Computed values

At the rev-vdW-DF2 level, an ordered monolayer of the phosphonic acid C11H25O4P (R-PO(OH)2 → RPO3H* + ½ H2, R = 11-hydroxyundecyl) on bare Al(111) (3.63 molecules per nm², 1 per cell) (remark: not checked against measurements) shows a work function of the uncoated surface of 4.30 eV. At the BEEF-vdW on rev-vdW-DF2 geometries level, an ordered monolayer of the amine C6H7N (R-NH2 → RNH2*, R = phenyl) on bare Cu(100) (3.94 molecules per nm², 2 per cell) (remark: not checked against measurements) shows a work function of the uncoated surface of 4.74 eV. According to optB88-vdW on rev-vdW-DF2 geometries, an ordered monolayer of the thiol C6H5F9S (R-SH → RS* + ½ H2, R = 1H,1H,2H,2H-perfluorohexyl) on bare Ta(110) (3.72 molecules per nm², 2 per cell) (remark: not checked against measurements; noisy by about 0.05 eV) has a work function of the uncoated surface of 4.99 eV. According to optB88-vdW on rev-vdW-DF2 geometries, an ordered monolayer of the thiol C12H10S (R-SH → RS* + ½ H2, R = biphenyl-4-yl) on unmodified cobalt (0001) (areal density 3.81 nm⁻², 2-molecule supercell) (remark: not checked against measurements; noisy by about 0.05 eV) has a work function of the uncoated surface of 5.23 eV. According to BEEF-vdW on rev-vdW-DF2 geometries, an ordered monolayer of the alcohol C12H26O (R-OH → RO* + H*, R = dodecyl, H* on a surface anion) on adsorbate-free RuO₂(110) (areal density 2.55 nm⁻², 1-molecule supercell) (remark: not checked against measurements; r2SCAN+rVV10's magnetism here may be an artefact) has a work function of the uncoated surface of 5.78 eV. According to rev-vdW-DF2, an ordered monolayer of the thiol C12H26S (R-SH → RS* + ½ H2, R = dodecyl) on unmodified titanium (0001) (areal density 3.85 nm⁻², 2-molecule supercell) (remark: not checked against measurements; r2SCAN+rVV10's magnetism here may be an artefact) has a work function of the uncoated surface of 4.56 eV. At the optB88-vdW on rev-vdW-DF2 geometries level, an ordered monolayer of the alkyne C10H18 (R-C≡CH → RCC* + ½ H2, R = octyl) on unmodified rhodium (111) (areal density 5.36 nm⁻², 1-molecule supercell) (remark: not checked against measurements; noisy by about 0.05 eV) shows a work function of the uncoated surface of 5.46 eV. According to BEEF-vdW on rev-vdW-DF2 geometries, an ordered monolayer of the carboxylic acid C12H24O3 (R-COOH → RCOO* + ½ H2, R = 11-hydroxyundecyl) on unmodified iridium (111) (areal density 5.24 nm⁻², 1-molecule supercell) (remark: not checked against measurements) has a work function of the uncoated surface of 5.72 eV. According to optB88-vdW on rev-vdW-DF2 geometries, an ordered monolayer of the carboxylic acid C12H24O2 (R-COOH → RCOO* + ½ H2, R = undecyl) on unmodified nickel (111) (areal density 4.81 nm⁻², 1-molecule supercell) (remark: not checked against measurements; noisy by about 0.05 eV) has a work function of the uncoated surface of 5.39 eV. At the r2SCAN+rVV10 on rev-vdW-DF2 geometries level, an ordered monolayer of the carboxylic acid C8H8O2 (R-COOH → RCOO* + ½ H2, R = benzyl) on adsorbate-free RuAl(110) (areal density 3.19 nm⁻², 2-molecule supercell) (remark: not checked against measurements; r2SCAN+rVV10's magnetism here may be an artefact) shows a work function of the uncoated surface of 4.81 eV. According to optB88-vdW on rev-vdW-DF2 geometries, an ordered monolayer of the amine C6H7N (R-NH2 → RNH2*, R = phenyl) on bare CoSi2(111), ending in a Si-Co-Si trilayer (areal density 4.1 nm⁻², 2-molecule supercell) (remark: not checked against measurements; noisy by about 0.05 eV) has a work function of the uncoated surface of 5.31 eV. According to optB88-vdW on rev-vdW-DF2 geometries, an ordered monolayer of the carboxylic acid C13H10O2 (R-COOH → RCOO* + ½ H2, R = biphenyl-4-yl) on bare Pt(111) (3.75 molecules per nm², 1 per cell) (remark: not checked against measurements; noisy by about 0.05 eV) has a work function of the uncoated surface of 6.00 eV. At the optB88-vdW on rev-vdW-DF2 geometries level, an ordered monolayer of the phosphonic acid C6H2F5O3P (R-PO(OH)2 → RPO3H* + ½ H2, R = pentafluorophenyl) on unmodified gold (111) (areal density 3.43 nm⁻², 2-molecule supercell) (remark: not checked against measurements; noisy by about 0.05 eV; without the herringbone reconstruction) shows a work function of the uncoated surface of 5.49 eV. At the BEEF-vdW on rev-vdW-DF2 geometries level, an ordered monolayer of the amine C8H19N (R-NH2 → RNH2*, R = octyl) on bare θ-TaN(0001), ending in Ta (areal density 3.84 nm⁻², 2-molecule supercell) (remark: not checked against measurements) shows a work function of the uncoated surface of 5.25 eV. At the optB88-vdW on rev-vdW-DF2 geometries level, an ordered monolayer of the thiol C8H18S (R-SH → RS* + ½ H2, R = octyl) on bare ZrN(100) (3.18 molecules per nm², 1 per cell) (remark: not checked against measurements; noisy by about 0.05 eV) shows a work function of the uncoated surface of 2.70 eV.